Computed values

substitutional Co on the Si site at the coherent C54 TiSi2(001)/O-terminated α-quartz SiO2(0001) interface, most stable site, one solute atom per 0.59 nm², matched at 1:1 surface cells, rotated by 0.1°, SiO2 strained by -2.9% and -3.4%, with a the shortest axis and c the longest; r2SCAN meta-GGA (remark: an idealized interface, with no sites tried inside the SiO2); distance from the Co solute to the nearest Si atom: 2.15 Å; distance from the Co solute to the nearest Ti atom: 2.47 Å; Bader charge of the cobalt solute: -0.73 e; Hirshfeld magnetic moment of the Co solute: 0.00 μB; Voronoi volume VV of solute Co: 13.5 Å3
cobalt substituted for silicon at the (114)[1-10] symmetrical tilt grain boundary in C11b-structured WSi2, most stable site, one solute atom per 0.82 nm²; r2SCAN meta-GGA (remark: may not be fully relaxed); distance from the Co solute to the nearest Si atom: 2.18 Å; distance from the Co solute to the nearest W atom: 2.56 Å; Bader charge of the cobalt solute: -0.74 e; Hirshfeld magnetic moment of the Co solute: 0.00 μB; Voronoi volume VV of solute Co: 12.1 Å3